Calculated properties

[DFT-r2SCAN] beta-gallium sesquioxide, Li_Ga–Ti_Ga complex, charge -1, on the Ga site with 6 O at 1.94 to 2.07 Å (remark: such values missed their lab check): O 1s binding energy shift from the defect-free crystal in the initial-state approximation, for one atom 3.3 Å from the defect centre (lower value of 2 site types at this distance) = -1.37 eV, O 1s BE shift vs. defect-free bulk in the initial-state approximation (single atom 3.3 Å from the defect centre, higher-valued of 2 environments at this distance) = -0.03 eV, initial-state shift in O 1s core-electron binding energy (ΔCEBE) from its perfect-crystal value, for a single atom 3.4 Å from the defect center = -1.08 eV, initial-state shift in O 1s core-electron binding energy (ΔCEBE) from its perfect-crystal value, for a single atom 3.5 Å from the defect center = -0.35 eV
[DFT-r2SCAN] bixbyite In2O3 (Ia-3), Ga on In's site next to Si on In's site, charge +1, on the In site with 6 O at 2.13 to 2.23 Å (remark: such values missed their lab check): initial-state shift in O 1s core-electron binding energy (ΔCEBE) from its perfect-crystal value, for a single atom 1.3 Å from the defect center = 0.34 eV, initial-state shift in O 1s core-electron binding energy (ΔCEBE) from its perfect-crystal value, for a single atom 1.5 Å from the defect center = -0.22 eV, initial-state shift in O 1s core-electron binding energy (ΔCEBE) from its perfect-crystal value, for a single atom 2.3 Å from the defect center = 0.48 eV, initial-state shift in O 1s core-electron binding energy (ΔCEBE) from its perfect-crystal value, for a single atom 2.5 Å from the defect center = 0.48 eV, initial-state shift in O 1s core-electron binding energy (ΔCEBE) from its perfect-crystal value, for a single atom 2.7 Å from the defect center = 0.37 eV, initial-state shift in O 1s core-electron binding energy (ΔCEBE) from its perfect-crystal value, for a single atom 2.8 Å from the defect center = 0.44 eV
[DFT-r2SCAN] HfZrO4 (hafnium zirconate) (Pc), N_O–Si_Hf complex, polar orthorhombic phase, Hf and Zr in alternate (001) planes, charge +3, on the O site with 2 Hf at 2.04 to 2.13 Å and 1 Zr at 2.17 Å (remark: such values missed their lab check): initial-state shift in O 1s core-electron binding energy (ΔCEBE) from its perfect-crystal value, for a single atom 2.9 Å from the defect center = 0.51 eV, initial-state shift in O 1s core-electron binding energy (ΔCEBE) from its perfect-crystal value, for a single atom 3.2 Å from the defect center = 0.50 eV, initial-state shift in O 1s core-electron binding energy (ΔCEBE) from its perfect-crystal value, for a single atom 3.5 Å from the defect center = 0.52 eV, initial-state shift in O 1s core-electron binding energy (ΔCEBE) from its perfect-crystal value, for a single atom 3.6 Å from the defect center = 0.70 eV, initial-state shift in O 1s core-electron binding energy (ΔCEBE) from its perfect-crystal value, for a single atom 3.7 Å from the defect center = 0.41 eV, initial-state shift in O 1s core-electron binding energy (ΔCEBE) from its perfect-crystal value, for a single atom 4.0 Å from the defect center = 0.43 eV
[DFT-r2SCAN] α-aluminum(III) oxide, La_Al–O_i complex, charge 0 (remark: such values missed their lab check): initial-state shift in O 1s core-electron binding energy (ΔCEBE) from its perfect-crystal value, for a single atom 1.2 Å from the defect center = 0.93 eV, initial-state shift in O 1s core-electron binding energy (ΔCEBE) from its perfect-crystal value, for a single atom 1.7 Å from the defect center = 1.77 eV, initial-state shift in O 1s core-electron binding energy (ΔCEBE) from its perfect-crystal value, for a single atom 1.9 Å from the defect center = -0.59 eV, initial-state shift in O 1s core-electron binding energy (ΔCEBE) from its perfect-crystal value, for a single atom 2.2 Å from the defect center = -0.43 eV, initial-state shift in O 1s core-electron binding energy (ΔCEBE) from its perfect-crystal value, for a single atom 2.5 Å from the defect center = -0.44 eV, initial-state shift in O 1s core-electron binding energy (ΔCEBE) from its perfect-crystal value, for a single atom 2.6 Å from the defect center = 0.09 eV